| formula | space group | case | functional | result |
|---|---|---|---|---|
| (0001) intermetallic Ni₂PtIn₂Ga₄ surface | P3̄m1 | ISPIN = 1 | r²SCAN | WF 4.4 eV |
| cobalt germanide Co₃Ge₂ | R3̄m | (101̄1) face | r²SCAN | surface energy γ 1.4 J/m² |
| Fe3Pd | Fm-3m | - | r²SCAN | formation enthalpy 0.0 eV atom⁻¹ |
| barium tantalum oxide Ba₅Ta₆O₁₈ | P4/mmm | - | r²SCAN | incompressibility 200 GPa |
| thallium titanium oxide Tl₆Ti₂O₇ | R3̄ | - | HSE | calculated E_gap 2.8 eV |
| hafnium antimonide Hf₅Sb₃ | P6₃/mcm | - | r²SCAN | volume 22 Å^3/atom |
| Ga2SiO3 | P4/n | - | r²SCAN | density 3.46 g cm⁻³; E_hull (compound itself excluded from the hull) 160 meV per atom; energy of cohesion 5.08 eV atom⁻¹ |
| In2SiO5 | Pnnm | - | r²SCANh | net magnetization 0.0 μ_B/atom |
| Cu3P | I-43d | (310) surface | r²SCAN | surface energy γ 1.1 J/m² |
| CoTi3O7 | P-1 | - | r²SCAN | formation enthalpy -2.9 eV atom⁻¹ |
| nickel tin oxide NiSnO₃ | R3̄ | - | r²SCAN+U+rVV10 | density 6.77 g cm⁻³; E_hull (compound itself excluded from the hull) 55 meV per atom |
| scandium aluminum boride Sc₆Al₄B₉ | P3m1 | - | r²SCAN | formation enthalpy -0.7 eV atom⁻¹ |